HSE06 run on tetragonal CuNi2Au4Co (P4mm) (remark: doubtful: the cell isn't fully relaxed) finished: computed band gap = 0.00 eV
PBEsol run on tetragonal SnGe2SiS8 (P-4) finished: computed band gap = 2.29 eV
PBE0@PBE run on Ba2ZnWO6 (Fm-3m) finished: computed band gap = 5.51 eV
HISS run on rhombohedral Co4NiGe2 (R-3m), biaxially strained by -1.5% in the (0001) plane finished: computed band gap = 0.00 eV
SCAN run on monoclinic BiSbS3 (C2/m), constrained to the BiSbSe3 lattice finished: computed band gap = 0.99 eV
SCAN run on BeHg3S4 (P-43m), +1.2% biaxial strain in the (001) plane finished: computed band gap = 0.65 eV
r2SCAN run on tetragonal InHg2Y2 (P4/mbm) finished: computed band gap = 0.00 eV
LDA run on 3R-TaS2 (R3m), -0.5% biaxial strain in the (0001) plane finished: computed band gap = 0.00 eV
PBEsol+SOC run on L12 FeNi3, +4.5% (111) biaxial strain, out-of-plane dimension fixed finished: computed band gap = 0.00 eV
HSE06+D3 run on monoclinic C26H16Te2 (P21/c) finished: computed band gap = 2.72 eV
HSE06 run on cubic HfO2 (Fm-3m), constrained to the AmO2 lattice finished: computed band gap = 4.85 eV; vs experimental value: unstrained HfO2 (amorphous): band gap = 5.7 eV (electron energy loss spectroscopy)
r²SCANh run on orthorhombic TiCu2Se2Te (Imm2), biaxially strained by -3% in the (001) plane finished: computed band gap = 1.01 eV